Simulation summary

According to r2SCAN, ordered NiGe0.25Si0.75 (space group Pm) (remark: doubtful: it includes the strain energy of another functional's geometry) has a formation energy from the elements of -0.4 eV/atom.